Compound & Space group & System & Functional & Calculated band gap [eV] & measured \\
\hline
orthorhombic SnSiO$_{4}$ & Cmmm & -0.5% biaxial strain in the (001) plane & PBEsol & 2.2 & - \\
NaCl-type GaP & - & - & PBEsol+D3 & 0.0 & GaP (phase not stated): band gap = 2.24 eV (indirect, fundamental absorption edge) \\
cubic BiTe & Fm$\bar{3}$m & - & PBEsol+SOC & 0.0 & - \\
rhombohedral Mo$_{6}$PbS$_{8}$ & R$\bar{3}$ & +1.2% biaxial strain in the (0001) plane & PBEsol & 0.0 & - \\